compound	symmetry	case	method	remark	result
bare W(110)	-	I atom (bonded to 3 W of the surface) of reacted HI (split into I (on W) and H (on W)), coverage 0.88 per nm²	r²SCAN on r²SCAN+rVV10 geometries	other products may be lower	ground-state partial charge on I from Bader analysis -0.39 e; final-state Bader charge of I, including the core-hole charge -0.07 e; ΔN_Bader of the adsorbate (core-hole state minus ground state, overestimates charge transfer) 0.68
Ni₂Al₃	P-3m1, #164	migration of the iodine interstitial, stable site: I on an Al site with the Al kicked out, topmost saddle for [001] hopping, I surrounded by 6 Ni and 7 Al, host Al pushed off-site	r²SCAN	-	partial charge on iodine from Bader analysis -0.40 e; volume of the I atom's Bader basin 21.6 Å3
Ni3Si	Pm-3m	I trapped at a vacancy of Ni, I next to 11 Ni and 1 Si, one Si atom moved from its own site to a site of Ni	r²SCAN	-	partial charge on iodine from Bader analysis -0.02 e; volume of the I atom's Bader basin 16.6 Å3
hydroxylated monoclinic ZrO2(-111), with 4.5 bridging OH per nm²	-	I atom (bonded to Si) of intact adsorbed SiH2I2, coverage 0.75 per nm²	r²SCAN on r²SCAN+rVV10 geometries	at best metastable, as a reacted form is lower; a bond of the surface opens	ground-state partial charge on I from Bader analysis -0.59 e; final-state Bader charge of I, including the core-hole charge 0.10 e; ΔN_Bader of the adsorbate (core-hole state minus ground state, overestimates charge transfer) 0.19
TiAl3	I4/mmm	interstitial I, most stable site, I takes a site of Al and pushes that atom out, I next to 4 Ti and 8 Al, host Al displaced off the lattice sites	r²SCAN	-	partial charge on iodine from Bader analysis -1.17 e; volume of the I atom's Bader basin 25.8 Å3
uncovered (110) face of molybdenum	-	I atom (bonded to 3 Mo of the surface; one of 4 alike) of reacted SiI4 (split into Si (on Mo) and 4 × I (on Mo)), adsorbed at an areal density of 0.89/nm²	r²SCAN on r²SCAN+rVV10 geometries	other products may be lower	ground-state partial charge on I from Bader analysis -0.41 e; final-state Bader charge of I, including the core-hole charge -0.06 e; ΔN_Bader of the adsorbate (core-hole state minus ground state, overestimates charge transfer) 0.76; difference between the highest and lowest initial-state I 3d5/2 shifts of like atoms 0.13 eV